Simulation summary

formula; symmetry; case; method; remark; formation energy [eV]
Ta4Ga2N; No. 55; neutral vacant tantalum site (15-fold site), 28-atom cell, μ_i = μ_i(pure element); PBEsol; -; 2.7
CaAlAsO; No. 186; neutral argon interstitial, 32-atom cell, μ_i = μ_i(pure element); SevenNet-l3i5 (machine-learned potential); -; 1.1
Mo2Se3Te; R3m; neutral Te vacancy, 24-atom cell, from the pure elements; r²SCAN+rVV10; -; 2.2
LiBa5Nb4O15; R-3m; neutral O vacancy (site 1 of 3), 25-atom cell, from the pure elements; r²SCAN; -; 6.8
Au8In; No. 12; neutral carbon interstitial, In-rich limit, 27-atom supercell; r²SCAN; doubtful; 4.3
Sr2Au4AgSn3; P-4m2; neutral Sr-on-Sn antisite (5-fold site), 30-atom cell, from the pure elements; GAM; doubtful: it includes the strain energy of another functional's geometry; 1.0
Y2RhPt5; No. 55; neutral vacant platinum site (site 1 of 3), 32-atom cell, μ_i = μ_i(pure element); HSE06; doubtful: it includes the strain energy of another functional's geometry; 1.8
BaSrSiO4; P21/m; neutral O vacancy (site 1 of 3), 28-atom cell, from the pure elements; r²SCAN; -; 6.1